{"compound": "sinoite (disilicon dinitride oxide)", "system": "complex of a N antisite on the O site and a N antisite on the O site, charge -1, spin 1/2, about Cs symmetry, nucleus: Si with 4 N at 1.70 to 1.73 Å, 1.7 Å from the atom with the most spin, mean of 2 alike", "method": "hybrid DFT (HSE06)", "remark": "this charge is never the stable one; the isotropic part lacks core polarization", "²⁹Si principal hyperfine coupling constant (smallest in magnitude) [MHz]": 31.6, "middle principal silicon-29 HFC value by magnitude [MHz]": 33.8, "²⁹Si A-tensor eigenvalue of greatest magnitude [MHz]": 34.4}